Computed values

Formula, Symmetry, Method, Interband imaginary permittivity ε″ at 3 eV, Interband imaginary permittivity ε″ at 5 eV
LaPd4Sb2, P42/mnm, r²SCAN, 9.6, 6.7